Calculated properties

We ran r2SCAN meta-GGA on KNaI$_{2}$O$_{6}$ [P2$_{1}$/c] and found that its calculated density is 4.03 g/cc and its E$_{coh}$ per atom is 3.10 eV per atom.
We ran DFT (PBE) on Pd6BTe2 [P-62m] and found that its calculated density is 10.21 g/cc, its energy above the lowest-energy combination of other phases is 91 meV per atom, its E$_{coh}$ per atom is 3.91 eV per atom and its electronic DOS g(E$_{F}$) is 0.34 per eV per atom.
We ran DFT (PBEsol) on TaScGeH [I4/mmm] and found that its calculated density is 8.88 g/cc and its electronic DOS g(E$_{F}$) is 0.31 per eV per atom.
When TaTeS [R3m] is calculated with rev-vdW-DF2, the calculated density is 8.25 g/cc, the energy above the lowest-energy combination of other phases is 78 meV per atom and the electronic DOS g(E$_{F}$) is 1.22 per eV per atom.
We ran r2SCAN meta-GGA on CdHSeF [P6cc] and found that its calculated density is 4.62 g/cc, its energy above the lowest-energy combination of other phases is 77 meV per atom and its E$_{coh}$ per atom is 2.83 eV per atom.
When Ca$_{3}$Na$_{2}$I$_{8}$ [R-3m] is calculated with r2SCAN meta-GGA, the calculated density is 3.60 g/cc, the energy above the lowest-energy combination of other phases is 22 meV per atom and the E$_{coh}$ per atom is 3.15 eV per atom.
When r-BN [R3m] is calculated with r2SCAN meta-GGA, the calculated density is 2.22 g/cc, the energy above the lowest-energy combination of other phases is -1241 meV per atom and the E$_{coh}$ per atom is 6.87 eV per atom. When it is measured, the density is 2.29 g/cm³ (r-BN). When BN (phase not stated) is measured, the cohesive energy is 1299 kJ/mol (heats of formation).
When Pa5Si3 [P63/mcm] is calculated with r2SCAN meta-GGA, the calculated density is 11.21 g/cc, the energy above the lowest-energy combination of other phases is 90 meV per atom, the E$_{coh}$ per atom is 6.11 eV per atom and the electronic DOS g(E$_{F}$) is 1.29 per eV per atom.
We ran r2SCAN meta-GGA on MoGeSi [P4/nmm] and found that its calculated density is 7.66 g/cc, its E$_{coh}$ per atom is 4.99 eV per atom and its electronic DOS g(E$_{F}$) is 0.076 per eV per atom.
We ran r2SCAN meta-GGA on Be$_{4}$PtIr$_{5}$ [P4/mmm] and found that its calculated density is 17.13 g/cc, its energy above the lowest-energy combination of other phases is 11 meV per atom, its E$_{coh}$ per atom is 6.17 eV per atom and its electronic DOS g(E$_{F}$) is 0.33 per eV per atom.
We ran r2SCAN+rVV10 on Be$_{2}$MgSrH$_{8}$ [P-3] and found that its calculated density is 1.92 g/cc, its energy above the lowest-energy combination of other phases is 4 meV per atom and its E$_{coh}$ per atom is 2.88 eV per atom.
We ran r2SCAN+D4 on TaCCl [Pmmn] and found that its calculated density is 6.78 g/cc, its energy above the lowest-energy combination of other phases is 239 meV per atom and its electronic DOS g(E$_{F}$) is 0.00 per eV per atom.